With DFT-r2SCAN, we obtain for MnRbSb [P4/nmm] (remark: not the ground state) a calculated bandgap of 0.00 eV.